DFT results

crystal, symmetry, method, result
AgPbTb, P6₃mc, r2SCAN meta-GGA, bare conduction-electron plasma energy E_p 1.87 eV; lowest bare plasma energy over all polarisations 1.32 eV; lowest plasmon energy ħω_pl 12.70 eV; solar-weighted absorptance of an optically thick sample 48 %; luminous transmittance of a 10 nm thick film 18 %; hyperbolic bandwidth 0.00 eV
In₇Sc, Fm3̄m, r2SCAN meta-GGA, bare conduction-electron plasma energy E_p 6.58 eV; lowest plasmon energy ħω_pl 11.50 eV; plasmonic quality factor −ε_1/ε_2 at 633 nm 1.2; solar-weighted absorptance of an optically thick sample 18 %; luminous transmittance of a 10 nm thick film 14 %; ⟨ε_2^inter⟩ (800–2500 nm) 79